Calculated properties

Zr3AlCN (P-3m1), Sn dopant on a Zr site (next to 3 C), 1 in every 18 substituted; r2SCAN; a-axis lattice constant 3.275 angstrom; lattice parameter c 19.91 angstrom; avg. dopant–NN distance (3 neighbors) 2.396 angstrom; relative change in volume per atom -0.276 %
Ti3Sn (I4/mmm), Mg dopant on a Ti site (site 1 of 2), 1 in every 27 substituted; r2SCAN; a-axis lattice constant 4.055 angstrom; lattice parameter c 8.763 angstrom; avg. dopant–NN distance (12 neighbors) 2.967 angstrom; relative change in volume per atom 0.362 %
NbVAl6 (P4/mmm); r2SCAN; a-axis lattice constant 3.793 angstrom; lattice parameter c 8.408 angstrom
Zr4N (Pm-3m); r2SCAN; a-axis lattice constant 4.560 angstrom
In4Al4PAs7 (R3m); r2SCAN; a-axis lattice constant 4.146 angstrom; lattice parameter c 81.39 angstrom
silver fluoborate (Cmcm), O dopant on a F site (site 1 of 2), 1 in every 24 substituted; r2SCAN; a-axis lattice constant 6.947 angstrom; b lattice parameter 6.334 angstrom; lattice parameter c 7.071 angstrom; mean separation between the doped site and its nearest neighbour (NN) 1.420 angstrom; relative change in volume per atom -2.235 %
SnNb2MoS8 (P3m1); rVV10; a-axis lattice constant 3.406 angstrom; lattice parameter c 24.41 angstrom
Cu2Sb-type MnAlGe (P4/nmm); r2SCAN; a-axis lattice constant 3.859 angstrom; lattice parameter c 5.975 angstrom; vs experimental value: a = 3.914, c = 5.933 Å (Cu2Sb type)
Nb5SnGe2 (Fmmm), vanadium dopant on a Nb site (site 2 of 3), 1 in every 20 substituted; r2SCAN; a-axis lattice constant 9.616 angstrom; b lattice parameter 9.632 angstrom; lattice parameter c 12.12 angstrom; avg. dopant–NN distance (11 neighbors) 2.950 angstrom; relative change in volume per atom -0.707 %
Ga4Al4PAs7 (R3); r2SCAN; a-axis lattice constant 9.799 angstrom; lattice parameter c 12.01 angstrom
Sr2Ag3ZnAl4 (C222), Cd substituting for Ag (4-fold site), 1 in 9; r2SCAN; a-axis lattice constant 6.303 angstrom; b lattice parameter 6.309 angstrom; lattice parameter c 10.99 angstrom; avg. dopant–NN distance (4 neighbors) 2.713 angstrom; relative change in volume per atom 0.687 %
r-BN (R3m), Si substituting for N, 1 in 32; r2SCAN+rVV10; a-axis lattice constant 2.508 angstrom; avg. dopant–NN distance (3 neighbors) 1.913 angstrom